First-principles data

compound; symmetry; system; functional; result
AgCu2Sn; Pmm2, no. 25; -; DFT-PBEsol; electronic density of states near the Fermi level (within about 0.4 eV) 0.268 states/eV per atom
Mo2Ni2Cu2AlIr; Pmmm; 1 + 1 superlattice; DFT-PBEsol; "density 10.60 g/cc; mean nearest-neighbour (NN) spacing 2.594 angstrom; length of lattice vector a 3.659 angstrom; b 3.677 angstrom; c 7.635 angstrom; average nearest-neighbor distance around Al (CN = 12) 2.642 angstrom"
ordered Mg0.5Zn0.5O; Pmc21, no. 26; -; DFT-PBEsol; "density 4.261 g/cc; mean nearest-neighbour (NN) spacing 1.968 angstrom; length of lattice vector a 3.273 angstrom; b 5.613 angstrom; c 5.164 angstrom; average nearest-neighbor distance around Mg (CN = 4) 1.970 angstrom"
Sn2Pb2SSe3; Pm, no. 6; (2,2) superlattice; rev-vdW-DF2; "density 6.848 g/cc; mean nearest-neighbour (NN) spacing 2.838 angstrom; length of lattice vector a 4.378 angstrom; b 4.253 angstrom; c 12.07 angstrom; conventional unit-cell parameter β 96.55 deg"
molybdenum disulphide; -; isolated sheet, bilayer, parallel stacking, S over S; r2SCAN+rVV10; calculated energy gap 1.67 eV
Cd3HgSeSTe2; P3m1, no. 156; (1,1) superlattice; PET-MAD-S 1.6 (machine-learned potential); bulk elastic modulus 44 GPa
In2GaAlAs4; P-4m2, no. 115; -; DFT-r2SCAN; enthalpy of formation -0.45 eV/atom
In2AlGaSb4; R3m; 1 + 1 superlattice; PET-OMat-S (machine-learned potential); volume per atom 33.3 Å³/atom
lead(II) iodide; -; isolated sheet, 180°-twisted bilayer with I directly above non-interfacial I; PBE+D3(BJ); interlayer binding energy Eb of the two sheets 0.192 J m-2
indium monotelluride; -; isolated sheet; DFT-HSE06; EA 3.53 eV
Cs2SnGeI4Br2; Pmmm, no. 47; (2,2) superlattice; PET-OMat-S (machine-learned potential); volume per atom 43.4 Å³/atom
PdBrCl; Cc; 1 + 1 superlattice; HSE06@PBE; calculated energy gap 1.96 eV
InGaAl2AsP2Sb; Pm, no. 6; (1,1) superlattice; PET-MAD-S 1.6 (machine-learned potential); volume per atom 24.4 Å³/atom
Ni2SnBi; P-3m1, no. 164; (4,4) superlattice; DFT-r2SCAN; volume per atom 18.1 Å³/atom
In2Ga2SbAs3; R3m, no. 160; -; DFT-r2SCAN; calculated energy gap 0.00 eV
Fe2Pt4CuNi; Pmma, no. 51; (2,2) superlattice; DFT-PBE; "electronic density of states near the Fermi level (within about 0.4 eV) 0.881 states/eV per atom; near-EF spin polarization -51.50 %; largest local spin magnetic moment μ_spin 3.194 μ_B"